Calculated properties

Calculations on N occupying the oxygen site in underdense a-InGaZnO4 (ρ = 5.24 g cm⁻³) (threefold O site in the pristine host, with Ga at 1.91 Å, Zn at 1.95 Å and In at 2.17 Å) with DD-PBE0 (remark: a learned potential made the glass; not checked against measurements, and a related check on crystals missed; a single hole may be bound too weakly; one site in one model) yield an effective correlation energy U of 0.79 eV.

With HSE06 (partly with r2SCAN force constants) + T-matrix and Boltzmann transport, we obtain for substitutional Mo in cubic diamond (C) (+1 charge state with 1 unpaired e⁻, excluding scattering by free carriers) (remark: the same calculation in r2SCAN missed its lab check on dopants that give free carriers; leaves out scattering by the defect's spin or reorientation; rough, as its electronic state depends on the k-points) a threshold defect concentration (lowering the lattice thermal conductivity at 300 K by 10%) of 5e+17 cm⁻³ and a threshold defect concentration (lowering the lattice thermal conductivity at 300 K by 50%) of 9.7e+18 cm⁻³.